First-principles data

r2SCAN meta-GGA run on IrO2 (P42/mnm), P trapped at a vacancy of O, P next to 3 Ir and 1 O finished: smallest ħω of the three localized P modes in a rigid host lattice = 35 meV, intermediate ħω of the three localized P modes in a rigid host lattice = 68 meV, ħω_max of the three P modes (fixed host) = 84 meV